Simulation summary

Formula; Case; Functional; Remark; Energy above the polar orthorhombic phase (Pca2_1) [meV per formula unit]
nitrogen-substituted Hf0.5Zr0.5O2 in the antipolar orthorhombic Pbca structure (3.12% of anion sites substituted, compensating vacancies on 1.56% of oxygen sites); zero external stress, random alloy modelled by one Hf16Zr16O61N2 SQS; r2SCAN+rVV10; not checked against measurements; -12.8
La/Sc co-doped HfO2 (6.25/6.25 cat.%, antipolar o-phase, Pbca) with 3.12% of its O sites vacant for charge balance; zero external stress, random alloy modelled by one Hf28La2Sc2O62 SQS; r2SCAN; not checked against measurements; -10.9
germanium-doped tetragonal ZrO2 (P42/nmc) with 6.25% of cation sites taken by Ge and 3.12% of O sites empty without charge compensation; zero external stress, random alloy modelled by one Zr30Ge2O62 SQS; r2SCAN+rVV10; this method missed its lab check; -16.0
antipolar orthorhombic (Pbca) HfO2 with Sn on 6.25% of the cation sites and uncompensated vacancies on 3.12% of the O sites; stress-free, one quasi-random Hf30Sn2O62 cell; PBEsol; not checked against measurements; -12.8